Simulation summary

- amorphous Ga2O3, Ga atom (bonded to 6 O; 2.85 Å from the defect) at interstitial H (charge -1; as H on metal; nearest metals Ga at 1.6 Å, Ga at 1.8 Å, Ga at 2.8 Å, Ga at 2.8 Å and Ga at 3.0 Å): LAK on r2SCAN geometries (remark: such values missed their lab check; a learned potential made the glass; usually not the lowest form at this charge; includes a lasting rearrangement of the glass) ⁷¹Ga quadrupolar coupling constant C_Q 14.2 MHz
- amorphous In-Ga-Zn oxide (In:Ga:Zn = 1:2:1), Ga atom (bonded to 5 O at 1.84 to 2.14 Å), defect-free, quenched sample 7: HSE06 on r2SCAN geometries (remark: such values missed their lab check; a learned potential made the glass) ⁷¹Ga quadrupolar coupling constant C_Q 15.3 MHz